| compound | space group | case | functional | remark | result |
|---|---|---|---|---|---|
| GeLi2O3 | Cmc21, no. 36 | +1% biaxial strain in the (010) plane | PET-OMat-S+D3(BJ) (machine-learned potential) | - | lowest optical phonon at the zone centre (negative if imaginary) 152.9 cm⁻¹ |
| CeOS | F-43m, no. 216 | - | r²SCAN | doubtful | mean electron effective mass 3.33 m_e |
| As2Cl2VW | P-6m2, no. 187 | at 4 GPa | PBE+D3(BJ) | - | lattice constant a 2.937 Å; lattice constant c 13.17 Å; density 7.685 g/cm³; mean distance to the nearest neighbour 2.529 Å; shortest distance from Cl to its first shell of neighbours 2.510 Å; longest distance from Cl to its first shell of neighbours 2.510 Å |
| O6Pb2SnTi | P4/mmm, no. 123 | - | GGA-PBEsol | - | hole mass (harmonic mean over directions) 0.462 m_e |
| AlIn | P4/mmm | +4.5% uniaxial strain along [001] | r²SCAN | without LO-TO splitting | highest zone-center phonon frequency 202 cm-1 |
| Al2AsO8P | I-4, no. 82 | - | PBEsol+D3(BJ) | - | calculated smallest direct gap 4.721 eV |
| W3Ti2Si4 | C2/m | - | GGA-PBEsol | - | volume 14.3 Å³/atom |
| Al3Ga3In2N8 | Pm, no. 6 | - | PET-OMAD-S (machine-learned potential) | - | formation energy -0.72 eV/atom |
| bcc Cu | - | - | LDA | doubtful: it includes the strain energy of another functional's geometry | energy relative to the fcc structure 43.19 meV/atom |
| ordered In0.5Ga0.5Se | P-3m1, no. 164 | - | PBE+D3(BJ) | - | lowest optical phonon at the zone centre (negative if imaginary) 17.83 cm⁻¹ |
| Ruddlesden-Popper Sr2ZrO4 | I4/mmm | -1.5% biaxial strain in the (001) plane | rigid-ion Morse (force field) | - | volume 15.5 Å³/atom |
| O4Pb3Sn | Pm, no. 6 | +1% biaxial strain in the (001) plane | HSE06@PBE | - | calculated smallest direct gap 2.452 eV |
| OsS2 | Pnnm, no. 58 | - | GGA-PBEsol | doubtful: the gap is so narrow that the bands may be crossed or inverted | calculated smallest direct gap 0.745 eV |
| SnPbSSe | - | sheet, +0.75% biaxial strain in its plane | HSE06@PBE | - | calculated band gap 1.19 eV |
| C5Sn3 | P-43m, no. 215 | - | PET-OMat-S (machine-learned potential) | - | volume 13.1 Å³/atom |
| CaNb2O6Sr | Pmm2, no. 25 | - | r²SCAN | - | density of states within about 0.2 eV of the Fermi level 0.264 states/eV per atom |
| ordered AlP0.5As0.5 | Cm, no. 8 | - | HSE06@PBE | - | calculated band gap 2.11 eV |
| rutile SnO2 | P42/mnm | -0.75% uniaxial strain along [100] | SevenNet-l3i5 (machine-learned potential) | - | lowest optical phonon at the zone centre (negative if imaginary) 110.9 cm⁻¹ |
| CrH2Sc | Pmmm, no. 47 | +2% uniaxial strain along [001] | GGA-PBEsol | without LO-TO splitting | highest zone-center phonon frequency 1447 cm-1 |
| CaGa4O7 | C2/c | -1% biaxial strain in the (001) plane | PET-OMAD-S+D3(BJ) (machine-learned potential) | - | energy relative to the unstrained cell 1.568 meV/atom; mean in-plane stress, positive in tension -1.873 GPa |
| AlO6ScY2 | P-6m2, no. 187 | at 6 GPa | GGA-PBEsol | - | mean electron effective mass 0.85 m_e |
| NaAuSe | P4/nmm | - | GGA-PBE | - | formation energy -0.46 eV/atom |
| MoSe2Te2W | Pm, no. 6 | - | rev-vdW-DF2 | - | calculated band gap 0.00 eV |
| O5Ta2 | C2/m, no. 12 | -0.5% biaxial strain in the (001) plane | LDA | - | energy relative to the unstrained cell 1.046 meV/atom; mean in-plane stress, positive in tension -2.181 GPa |